Computed values

| Crystal | Symmetry | Case | Functional | Remark | E_surf [J/m²] |
|---|---|---|---|---|---|
| CaMgF₄ | Cmmm | (010) face, 10.7 Å film | PBEsol | doubtful: it includes the strain energy of another functional's geometry | 0.54 |
| MgCd₂Te₃ | P3m1 | (112̄0) face, 9.3 Å film | WC | doubtful: it includes the strain energy of another functional's geometry | 0.29 |
| lithium aluminate | P4₁2₁2 | (001) face, 9.4 Å film | LAK | doubtful: it includes the strain energy of another functional's geometry | 1.88 |
| HfTiSi₄ | C2/m | (001) face, 6.4 Å film | LDA | doubtful: it includes the strain energy of another functional's geometry | 1.96 |
| CoCu3Sn4 | P-3m1 | (10-10) surface, 3.5 Å film | SevenNet-l3i5 (machine-learned potential) | - | 0.67 |
| PtPdTe₄ | P2₁/c | (001) face, 9.8 Å film | LAK | doubtful: it includes the strain energy of another functional's geometry | 0.03 |
| HfVO₄ | P2₁ | (001) face, 14.9 Å film | LDA | doubtful: it includes the strain energy of another functional's geometry | 2.72 |
| CsCl-type cobalt aluminide | - | (110) face, 10.0 Å film | EAM (force field) | - | 1.33 |